When a 5-layer stack of WSe2 in AbA CaC BcB CbC BaB stacking (stacking order: bottom → top, anions: uppercase) is calculated with r2SCAN+rVV10 (remark: not checked against measurements), the E$_{CBM}$ at wave vector 0.53 × ΓK w.r.t. the vacuum above the top surface is -3.860 eV, the CBM weight on layer 1 from the bottom is 3 %, the CBM weight on layer 2 from the bottom is 15 %, the CBM weight on layer 3 from the bottom is 39 %, the CBM weight on layer 4 from the bottom is 34 % and the CBM weight on layer 5 from the bottom is 9 %.
When a 5-layer stack of MoS2 in AbA CaC BcB CaC AcA stacking (stacking order: bottom → top, anions: uppercase) is calculated with r2SCAN+rVV10 (remark: not checked against measurements), the E$_{CBM}$(K) − E$_{vac}$ (top side) is -4.444 eV, the CBM weight on layer 1 from the bottom is 0.00 %, the CBM weight on layer 2 from the bottom is 0.00 %, the CBM weight on layer 3 from the bottom is 100 %, the CBM weight on layer 4 from the bottom is 0.00 % and the CBM weight on layer 5 from the bottom is 0.00 %.
When a 5-layer stack of BN in Ab Ca Ac Ca Ac stacking (stacking order: bottom → top, anions: uppercase) is calculated with rev-vdW-DF2 with spin-orbit coupling (remark: not checked against measurements), the CBM energy at the M point referenced to the top-surface vacuum level is -1.799 eV, the CBM weight on layer 1 from the bottom is 6 %, the CBM weight on layer 2 from the bottom is 21 %, the CBM weight on layer 3 from the bottom is 37 %, the CBM weight on layer 4 from the bottom is 28 % and the CBM weight on layer 5 from the bottom is 7 %.
We ran r2SCAN+rVV10 on a 5-layer stack of WS2 in AbA BcB AbA BcB CbC stacking (stacking order: bottom → top, anions: uppercase) (remark: not checked against measurements) and found that its E$_{CBM}$ at wave vector 0.53 × ΓK w.r.t. the vacuum above the top surface is -4.089 eV, its CBM weight on layer 1 from the bottom is 9 %, its CBM weight on layer 2 from the bottom is 20 %, its CBM weight on layer 3 from the bottom is 37 %, its CBM weight on layer 4 from the bottom is 24 % and its CBM weight on layer 5 from the bottom is 9 %.